Calculated properties

Crystal  Space group  Method  Remark  Static dielectric constant κ  lab value
ordered SrSe₀.₅S₀.₅  P4/mmm  DFT-PBE  -  12.6  -
HfTiN2Br2  Pmm2  PBE+D3(BJ)  doubtful  44.5  -
indium aluminum oxide (InAlO₃)  R3c  DFT-PBEsol  -  13.2  -
Zn4Se2TeS  I-42m  DFT-PBEsol  doubtful  10.5  -
indium gallium aluminum arsenide (InGaAl₁₀As₁₂)  Amm2  DFT-PBEsol  doubtful  12.2  -
Sn₂GeSi₉  Cm  DFT-PBEsol  doubtful  15.0  -
Li₄SO  P4/mmm  DFT-PBEsol  -  12.0  -
AlGaB2As4  P-42m  DFT-PBEsol  doubtful  13.8  -
Sr₃BaF₄Cl₄  I4mm  DFT-PBE  -  10.5  -
Sr2OsH6  Fm-3m  DFT-PBEsol  -  10.2  -
KNaLi6Pb2O8  P1  DFT-r2SCAN  -  11.8  -
HfZrTi2O8  Pm  DFT-PBEsol  -  25.8  -
scandium indium oxide (ScInO₃)  R32  DFT-PBEsol  -  16.4  -
ordered Cs₀.₇₅Rb₀.₂₅H  Pm3̄m  DFT-r2SCAN  -  9.8  -
scheelite-type lead(II) tungstate  -  DFT-PBEsol  -  21.9  static permittivity 21.4 (ceramic, microwave frequency)
ordered SnSe₀.₅S₁.₅  P3̄m1  PBE+D3(BJ)  -  16.7  -
ordered MgBr₁.₅Cl₀.₅  Cm  PBE+D3(BJ)  -  6.0  -
BaSnO2  P21/c  DFT-PBEsol  -  17.0  -
barium hafnium lead oxide (Ba₂HfPbO₆)  P4/mmm  DFT-PBEsol  -  38.6  -
strontium magnesium selenide (SrMg₃Se₄)  Pm3̄m  DFT-PBEsol  doubtful  35.2  -
Zn₄Li₄As₃P  P4̄3m  DFT (LDA)  doubtful  16.7  -
Ti₂N₂S  Cmc2₁  DFT-PBE  -  14.9  -
calcite CaCO3  R-3c  DFT-r2SCAN  -  8.4  static permittivity 8.2 (293 K, average value)
ordered Sn₀.₇₅Ge₀.₂₅S₂  I4̄2m  r2SCAN+D3(BJ)-ATM  -  9.6  -